First-principles data

Formula & Space group & Method & Remark & Heat of formation [eV/atom] \\
\hline
rhombohedral Sc2Te3 & R-3c, no. 167 & DFT (LDA) & - & -1.22 \\
monoclinic Sr2CaSnTe4 & P2/m, no. 10 & DFT (PBEsol) & - & -1.33 \\
rhombohedral Ba2MgN6C6O6 & R-3, no. 148 & DFT (r2SCAN) & - & -1.36 \\
trigonal HfTaNb & P3m1, no. 156 & PET-OMat-S (machine-learned potential) & - & 0.05 \\
trigonal Na3AgLi2Sb2 & P3m1, no. 156 & DFT (PBEsol) & - & -0.41 \\
triclinic ordered ZnSi0.25Ge0.75N2 & P1, no. 1 & PET-MAD-S 1.6 (machine-learned potential) & - & -0.53 \\
Mg2CdZn2Te5 & R3m & DFT (LDA) & doubtful: it includes the strain energy of another functional's geometry & -0.53 \\
cubic Cu4AlSn & F-43m, no. 216 & DFT (r2SCAN) & - & 0.00 \\
Ga2SnSi3O11 & P1 & r²SCAN+D3(BJ) & - & -2.42 \\
SrCaZr2N4 & P4mm & DFT (r2SCAN) & - & -1.56 \\
Al5N4P & I-4m2 & DFT (LDA) & - & -1.37 \\
tetragonal PbZn4SSe4 & I-4m2, no. 119 & DFT (PBEsol) & - & -0.57 \\
HfNbMo2 & P4/mmm & hybrid DFT (HSE06) & - & 0.00 \\
monoclinic Hf2GeS4Se2 & Cm, no. 8 & rVV10 & - & -1.06 \\
In2ZrN2 & R-3m & vdW-DF3-opt2 & - & -0.70 \\
cubic Sn3As4 & P-43m, no. 215 & hybrid DFT (HSE06) & doubtful: it includes the strain energy of another functional's geometry & -0.06 \\